Crystal; Space group; Theory; Calculated band gap [eV]
tetragonal CsAg5Se3; P4_2/mnm, No. 136; HSE06 hybrid DFT; 0.7
orthorhombic Zr4SiN2; Cmcm, No. 63; HSE06 hybrid DFT; 0.0